Simulation summary

When cubic CaF2 (calcium fluoride) [Fm-3m] is calculated with DFT (r2SCAN), the formation energy per atom is -4.3 eV per atom. When CaF2 (Fm-3m) is measured, the formation enthalpy is -1215 kJ/mol (298.15 K).

When trigonal MgTe (magnesium telluride) [P-3m1] is calculated with hybrid DFT (HSE06), the calculated electronic band gap is 2.7 eV. In the lab, MgTe (phase not stated) shows a band gap of 3.5 eV (approximate value).

When orthorhombic BSI [Pca21] is calculated with r²SCAN+rVV10, the mean atomic volume is 22 A^3/atom.

When the (130) surface of orthorhombic Rb2ZnO2 (rubidium zinc oxide) [Ibam] is calculated with r²SCAN+rVV10, the specific surface energy is 0.5 J/m2.

We ran r²SCAN+rVV10 on trigonal Na2SrO2 (sodium strontium oxide) [P-3m1] and found that its magnetic moment is 0.0 μ_B/atom.

We ran DFT (r2SCAN) on the (021) surface of monoclinic CuGa2O2(AsO4) [C2/c] and found that its ionization energy is 6.2 eV.

When monoclinic LiAlGe2Se4 [P21/c] is calculated with r²SCAN+D4, the mean atomic volume is 24 A^3/atom.

We ran DFT (r2SCAN) on the (110) surface of Fe3Al2Si4 [Cmcm] (no spin) and found that its specific surface energy is 1.9 J/m2.

We ran r²SCANh on trigonal LiB3N [P-3m1] and found that its formation energy per atom is -0.5 eV per atom.

When trigonal NaRuO3 (sodium ruthenium oxide) [P-31c] is calculated with DFT (r2SCAN), the crystal density is 4.63 g/cc, the decomposition energy (negative if stable) is 7 meV/atom and the cohesive energy of the solid is 4.58 eV per atom.

We ran DFT (r2SCAN) on trigonal Sc5Hf6N12 (scandium hafnium nitride) [P-3m1] and found that its crystal density is 9.01 g/cc, its decomposition energy (negative if stable) is 84 meV/atom, its cohesive energy of the solid is 7.02 eV per atom and its N(EF) is 0.14 per eV per atom.

When trigonal Ag2Hg2In intermetallic [P-3m1] is calculated with DFT (r2SCAN), the formation energy per atom is 0.0 eV per atom.